formula & space group & case & method & remark & result \\
\hline
Pbcn HfO$_{2}$ with 6.25% W on the cation sublattice and 3.12% of the cation sites left vacant for charge compensation & - & cell and ions relaxed to zero stress, single Hf$_{29}$W$_{2}$O$_{64}$ SQS cell & DFT-PBEsol & not checked against measurements & pseudocubic short-axis length 4.941 Å; b$_{pc}$ (a$_{pc}$ ≤ b$_{pc}$ ≤ c$_{pc}$) 5.142 Å; longest pseudocubic lattice parameter 5.608 Å \\
wurtzite AlN & P6$_{3}$mc & Al-site Hg ($\mathrm{Hg_{Al}}$), total magnetization (μB): 2 for q = +1, 1 for q = 0 & DD-r2SCAN + one-dimensional multiphonon theory with HSE06 coupling & from an extrapolated curve; other routes probably dominate; such values missed their lab check badly, and real capture can be far faster & hole trapping cross-section at 300 K, direct multiphonon mechanism, trap charge 0 before capture 3.6e-18 cm² \\
aqueous conversion of [BaF(OH)(H2O)7] (distorted tricapped trigonal prismatic, singlet) to [BaF(OH)(H2O)5] (capped trigonal prismatic, singlet) & - & stoichiometry completed with H₂O(l) & r2SCAN-D4/SMD//B3LYP-D4 with no outer waters & not checked against measurements & standard Gibbs energy change (ΔG°, 25 °C) -3.7 kJ/mol \\
Ga-Zn-O in the amorphous phase (Ga:Zn at. ratio 1:1) & - & Zn atom (neighbours O at 1.85, 1.95 and 1.96 Å; nearest metal Ga at 3.01 Å; 2.14 Å from the defect) at an O vacancy (charge +1; the missing O was bonded to 1 Ga and 2 Zn; nearest metals Ga at 1.7 Å, Zn at 2.0 Å, Zn at 2.1 Å, Zn at 2.9 Å and Zn at 3.8 Å) & LAK on r2SCAN geometries & a learned potential made the glass; this form is never the stable one in HSE06 & s-projected atomic spin population (PAW sphere) -0.002 electrons; p spin population ρ$_{p}$ inside the atom's PAW sphere 0.009 electrons; d-orbital spin population in the atom's PAW sphere 0.016 electrons \\
amorphous In-Ga-Zn oxide (In:Ga:Zn = 1:1:2) & - & O atom (bonded to 1 In, 1 Ga and 1 Zn; 3.31 Å from the defect) at interstitial H (charge +1; as a hydroxyl; nearest metals Ga at 2.4 Å, Zn at 2.5 Å, Ga at 3.2 Å, In at 3.3 Å and In at 3.6 Å) & HSE06 on r2SCAN geometries & such values missed their lab check; a learned potential made the glass & electric quadrupole coupling constant C_Q of the O-17 nucleus 4.71 MHz \\
amorphous Si$_{3}$N$_{4}$ with 4.3 NH$_{2}$ and 4.3 NH per 100 Å² of surface & - & reaction [C6H5O]* + MoO2Cl2 → Cl* + [C6H5O]MoO2Cl at a full inhibitor layer of phenol (bound by phenol → C6H5O* + H*; 1.7 per nm²), A = 1.16 nm² per cell & r2SCAN+rVV10 & not checked against measurements; its edge-sharing tetrahedra may be unusually reactive; one patch of a glass that a learned potential made; the slab has a lower form & transition-state energy referenced to the reactants at infinite separation 0.68 eV; surface reaction barrier starting from the adsorbed state 2.03 eV; reaction energy before product desorption, relative to the separated reactants -0.50 eV; reaction energy between isolated reactants and isolated products 0.51 eV \\
a 5-atom Pd cluster on Cu(100) & - & lowest form found, unreacted with the surface & DFT-PBEsol & the same calculation in r2SCAN+rVV10 missed its lab check; a larger cell may hold a lower, longer shape; rests on an intact structure that is metastable against reacting with the surface & E$_{b}$/n relative to isolated adatoms (positive = attractive) 0.29 eV; reaction energy for cluster(N) → cluster(N−1) + isolated adatom, all adsorbed 0.37 eV; E$_{f}$/atom, referenced to the bulk metal 0.24 eV; per-atom atomization energy of the supported cluster, to free atoms and the bare surface 4.21 eV; E_3 + E_2 − E$_{N}$ (adsorbed clusters, N the total number of atoms) 0.52 eV \\
amorphous mixed oxide of indium, gallium and zinc in the atomic proportions 5:1:3 & - & O atom (bonded to 1 In, 1 Ga and 2 Zn; 2.66 Å from the defect) at an O vacancy holding one H (charge +1; as H on metal; the missing O was bonded to 2 In, 1 Ga and 1 Zn; nearest metals Ga at 2.0 Å, In at 2.3 Å, In at 2.5 Å, Zn at 2.5 Å and In at 3.4 Å) & DFT-r2SCAN & not checked against measurements; a learned potential made the glass; without the cell's charged background, about 0.2 eV higher per unit of positive charge; with the core hole its sign may differ & ΔE$_{B}$(O 1s, initial state) with respect to the pristine-film O average 0.59 eV; initial-state oxygen 1s core-electron binding energy minus that of the same atom without the defect 0.15 eV \\
amorphous SiBCN containing 8 atomic percent hydrogen (modeled as Si$_{28}$B$_{24}$N$_{54}$C$_{8}$H$_{10}$) & - & reaction B-N + H2O → B-OH + H-N of one molecule with one B-N bond, at one 1.44 Å bond picked for a low product, with the attacked B bonded to 2 N and 1 C, and the leaving N to 1 H and 2 B at angles of 104° and 114° to the bond & r2SCAN on r2SCAN+rVV10 geometries & the same calculation in r2SCAN+rVV10 missed its lab check on reaction energies; the glass is a bond-switching model; this glass's gap and easiest reactions may be those of defects & reaction energy ΔE referenced to the isolated molecule and the bare glass, negative if favorable -2.10 eV \\
reaction 3 IrCp(CO)2(g) + 5 SiH4(g) → Ir3Si5(s) + 3 CpH(g) + 6 CO(g) + 17/2 H2(g) & - & - & ωB97M(2) with measured sublimation enthalpies and rev-vdW-DF2's formation energy of the solid & the same calculation in ωB97M-V missed its lab check & reaction enthalpy at 298 K -1.04 eV \\
fluorite-type PtGa$_{2}$ & Fm$\bar{3}$m & structure optimized with r2SCAN & DFT-PBEsol & - & mean Fermi velocity v$_{F}$ 11.2 ×10⁵ m/s \\
non-crystalline HfO$_{2}$ layer over a non-crystalline In$_{2}$O$_{3}$ underlayer & - & O atom (bonded to 1 H at 0.98 Å and 2 In at 2.05 to 2.15 Å; bonded to the added H; 2.9 Å into the amorphous In2O3 from the interface) at an O vacancy with added 2 H (charge +4; 0.3 Å into the amorphous In2O3 from the interface) in a stack & PBEsol ΔSCF on HSE06 geometries & atoms' shifts narrowly missed their lab check; one small model of the interface; includes a wider rearrangement of the stack; atoms move off their sites; the passivant doesn't stay bonded at the defect & O 1s BE shift vs. the same atom without the defect 2.44 eV; O 1s core-level shift in the initial-state approximation, with respect to the same atom in the absence of the defect 1.57 eV; final-state contribution to the O 1s core-level shift relative to the same atom without the defect 0.87 eV \\
a-Al$_{2}$O$_{3}$ with a surface OH coverage of 7.2 per nm² & - & reaction O-H* + Mo(NtBu)2(NMe2)2 → O-Mo(NtBu)(NHtBu)(NMe2)2* (Mo(NtBu)2(NMe2)2 = bis(tert-butylimido)bis(dimethylamido)molybdenum), A = 2.22 nm² per cell & HSE06-D3(BJ)//r2SCAN+rVV10 & not checked against measurements; one patch of a glass that a learned potential made; the product is barely a minimum; the slab has a lower form & reaction energy before product desorption, relative to the separated reactants -1.71 eV \\
monoclinic HfO2(001) on amorphous SiO2 & - & O atom (bonded to 1 H at 0.97 Å and 2 Si at 1.74 to 1.75 Å; bonded to the added H; 6.3 Å into the amorphous SiO2 from the interface) at interstitial H (charge +1; 6.7 Å into the amorphous SiO2 from the interface) in a stack & PBEsol ΔSCF on HSE06 geometries & atoms' shifts narrowly missed their lab check; one small model of the interface & O 1s BE shift vs. the same atom without the defect 4.04 eV; O 1s core-level shift in the initial-state approximation, with respect to the same atom in the absence of the defect 3.78 eV; final-state contribution to the O 1s core-level shift relative to the same atom without the defect 0.26 eV \\
amorphous In-Ga-Zn oxide (In:Ga:Zn = 1:3:6) & - & Zn atom (neighbours O at 1.90, 1.93, 1.99 and 2.17 Å; nearest metal Zn at 3.04 Å; 4.34 Å from the defect) at an O vacancy (charge +1; the missing O was bonded to 2 Ga and 1 Zn; nearest metals Ga at 1.8 Å, Zn at 2.2 Å, Ga at 2.3 Å, Zn at 3.1 Å and Ga at 3.1 Å) & HSE06 on r2SCAN geometries & a learned potential made the glass; it may ionize in a larger cell; this form is never the stable one in HSE06 & s-projected atomic spin population (PAW sphere) 0.003 electrons; p spin population ρ$_{p}$ inside the atom's PAW sphere 0.002 electrons; d-orbital spin population in the atom's PAW sphere 0.001 electrons \\
gas-phase dissociative ionization e⁻ + Nb(NtBu)(OH)2 → Nb(OH)2 + NtBu⁺ (rearranged) + 2 e⁻ & - & - & PBE0-D3(BJ)//ωB97X-D3(BJ) & not checked against measurements & thermochemical threshold at 0 K 10.92 eV \\